Computed values

compound & system & theory & remark & log10 of the ratio of the uptake rate on Ru(0001) to that on SiO2 at 150 °C & log10 of the ratio of the uptake rate on Ru(0001) to that on SiO2 at 250 °C & log10 of the ratio of the uptake rate on Ru(0001) to that on SiO2 at 350 °C \\
\hline
clean Ru(0001) compared with amorphous SiO2 with an OH density of 4.1 nm⁻² & initial uptake of bis(N,N'-diisopropylacetamidinato)cobalt with no inhibitor, precursor partial pressure 10 Pa & transition-state theory on optB88-vdW//r2SCAN+rVV10 (no better than guessing on published processes) & r2SCAN+rVV10 missed its lab check on sticking probabilities; first steps on ideal surfaces, not a film's selectivity; one patch of a glass that a learned potential made; the slab has a lower form; this approach missed its lab check on selectivity; uptake on Ru(0001) may be too high; uptake on SiO2 is rough & 0.0 & 0.8 & 2.4 \\